{"compound": "(100) InBa2 surface", "space_group": "Pnma, orthorhombic", "system": "Ba termination above Ba and In", "method": "r²SCAN", "surface energy σ [J/m²]": 0.4}
{"compound": "(100) lacunar spinel Ti4GaS8 surface", "system": "2 S termination above 2 S and 2 Ti", "method": "r²SCAN", "work function φ [eV]": 4.9}
{"compound": "(112) ZnAg2GeTe4 surface", "space_group": "I-4, tetragonal", "system": "a half-occupied layer of Te termination above 2 Te and Ag2ZnGe, from the bulk band edges", "method": "r2SCAN+rVV10", "IP [eV]": 5.3}
{"compound": "(001) Al3Y2Si2 surface", "space_group": "C2/m, monoclinic", "system": "a half-occupied layer of Al termination above Al and Y", "method": "r²SCAN", "work function φ [eV]": 4.4}
{"compound": "BaIrSbO6", "space_group": "P312", "system": "(0001) surface, ending in half a plane of Ba over 3 O, from the bulk band edges", "method": "HSE", "IP [eV]": 3.8}
{"compound": "InCuGeSe4", "space_group": "I-4, tetragonal", "system": "In_Cu defect", "method": "r2SCAN+rVV10 with HSE06 band edges", "remark": "further charges may be stable", "transition level (0/2+) above Ev [eV]": 1.11, "transition level (0/2+) below Ec [eV]": 0.62}
{"compound": "InAgTh", "space_group": "P6_3/mmc, hexagonal", "system": "neutral V_Ag defect, Ag-rich", "method": "r²SCAN", "E_f (unrelaxed) [eV]": 1.21, "net magnetic moment change Δμ [μB]": 0.0}
{"compound": "IrF3", "space_group": "R-3c, rhombohedral", "system": "Tm_Ir defect, defect formation energy minimized over growth conditions", "method": "r2SCAN with HSE06 band edges", "E_form at the VBM (q = 0) [eV]": 0.81}
{"compound": "SmPdSn", "space_group": "Pnma", "system": "(001) surface, ending in Sm over PdSn", "method": "r²SCAN", "surface energy σ [J/m²]": 1.4}
{"compound": "(210) Hg3MgSe4 surface", "space_group": "P-43m, cubic", "system": "a half-occupied layer of Hg termination above a half-occupied layer of Se, Mg (out of MgHg) and 2 Se, from the bulk band edges", "method": "HSE", "conduction band minimum below the vacuum level [eV]": 5.1}
{"compound": "beta-WB", "space_group": "Cmcm", "system": "dilute Si solute", "method": "r²SCAN", "remark": "it replaces B", "dissolution energy at saturation [eV]": 2.07, "volume change ΔV [Å³ per solute atom]": 7.6}
{"compound": "NbAl3Ca3Si2O14", "space_group": "P321, trigonal", "method": "r2SCAN with HSE06 band edges", "p-type pinning energy E_pin(p) − E_VBM [eV]": 1.92}